DFT results

Q: What does r²SCAN give for UPtGa5 in #123?
A: The DOS at E_F is 0.41 per eV per atom.

Q: What does r²SCAN give for Ca2Ir2Sn3 in #12?
A: The 5d orbital population per Ir atom (occupied states) is 8.4, the Ir 5d-band center vs. E_F (occupied states) is -2.67 eV, the 5s orbital population per Sn atom (occupied states) is 1.5, the Sn 5s-band center vs. E_F (occupied states) is -7.99 eV, the 5p orbital population per Sn atom (occupied states) is 2.9 and the Sn 5p-band center vs. E_F (occupied states) is -3.55 eV.

Q: What does r²SCAN give for LaMg9Pd3 in #12?
A: The optical dielectric constant (real part, 633 nm) is -12 and the ε_2 at 633 nm is 14.

Task: estimate the r²SCAN result for Cu3Au8Al2 in #65.
Answer: 3d-projected local density of states at the Fermi level per eV per copper atom 0.11, 5d-projected local density of states at the Fermi level per eV per gold atom 0.094 and 3p-projected local density of states at the Fermi level per eV per aluminum atom 0.45

Task: estimate the HSE06 result for ZnCoF6 in #148.
Answer: calculated E_gap 3.59 eV

Task: estimate the r²SCAN result for ZrPd8Cu2 in #12.
Answer: unscreened intraband plasma energy 3.42 eV, minimum unscreened plasma energy over polarizations 3.22 eV, energy of the lowest-lying plasmon 8.55 eV, quasi-static Q_LSPR (−ε_1/ε_2) at 633 nm 0.35, solar absorptivity of the opaque material 36 % and VLT (10 nm film) 20 %

Task: estimate the r²SCAN+rVV10 result for Hg2ReBr8 in C2/m.
Answer: first-neighbor distance r(Re–Br) 2.51 Å and first-neighbor distance r(Hg–Br) 2.70 Å

Q: What does r²SCAN give for Sr3Ga2NbO9 in P-3m1?
A: The 11 component of the elastic stiffness tensor in Voigt notation is 287 GPa, the 12 component of the elastic stiffness tensor in Voigt notation is 111 GPa, the 13 component of the elastic stiffness tensor in Voigt notation is 111 GPa, the 33 component of the elastic stiffness tensor in Voigt notation is 294 GPa, the 44 component of the elastic stiffness tensor in Voigt notation is 89.1 GPa and the 14 component of the elastic stiffness tensor in Voigt notation is 1.5 GPa.

Q: What does r²SCAN give for MgIn2Ga2 in P4/mbm?
A: The optical dielectric constant (real part, 633 nm) is -38 and the ε_2 at 633 nm is 24.

Task: estimate the r²SCAN+rVV10 result for Tl3UGe2Te6 in #12.
Answer: electron DOS effective mass 3.2 m₀, effective DOS N_c (T = 300 K) 1.4e+20 cm⁻³, splitting between the lowest CB and the next like-spin CB 0.00 eV, hole effective mass 0.98 m₀, density of states effective mass of holes 0.85 m₀ and VB effective density of states at 300 K 2e+19 cm⁻³

Task: estimate the r²SCAN+rVV10 result for Cs2Se4S in P-1.
Answer: electron DOS effective mass 1.4 m₀, effective DOS N_c (T = 300 K) 4e+19 cm⁻³, energy of the next conduction band above the lowest one 0.56 eV, hole effective mass 1.5 m₀, density of states effective mass of holes 3.5 m₀ and VB effective density of states at 300 K 1.7e+20 cm⁻³

Q: What does r²SCAN give for CaCrO4 in #88?
A: The first-neighbor distance r(Cr–O) is 1.64 Å and the first-neighbor distance r(Ca–O) is 2.47 Å.